Simulation summary

Li2MnV2S6 (space group C2/m, No. 12)
functional: HSE06 hybrid DFT
theoretical least direct gap: 0.23 eV

Zn2InSb2 (space group I4/mmm)
functional: r2SCAN+rVV10
volume: 24.5 Å³ per atom

WSi2O6 (space group C2/c, No. 15)
functional: r2SCAN+U
remark: elastically unstable
elastic constant (C44): 10.0 GPa
elastic constant (C55): 58.9 GPa
elastic constant (C66): 41.0 GPa
elastic constant (C15): -0.3 GPa
elastic constant (C25): -14.8 GPa
elastic constant (C35): -9.9 GPa

Ca4Ga2Sn5 (space group P2/m)
functional: r2SCAN meta-GGA
mean Bader charge (Ca): 1.31 e
mean Bader charge (Ga): -0.70 e
mean Bader charge (Sn): -0.77 e

AgAu6Sn (space group Amm2, No. 38)
functional: r2SCAN meta-GGA
mean Bader charge (Ag): 0.25 e
mean Bader charge (Au): -0.18 e
mean Bader charge (Sn): 0.81 e

YZn2Sn (space group P4/mmm)
functional: r2SCAN meta-GGA
permittivity at 633 nm (ε1): -7.8
permittivity at 633 nm (ε2): 32

K2LaReO6 (space group Fm-3m)
functional: r2SCAN meta-GGA
energy of formation: -2.40 eV per atom

Sr3Cu4Zn2 (space group C2/m)
functional: r2SCAN meta-GGA
field gradient Vzz (Zn): 6.43 ×10²¹ V/m²
field gradient's asymmetry (Zn): 0.39
quadrupole coupling size (Zn): 19.0 MHz
highest NQR line (Zn): 5.53 MHz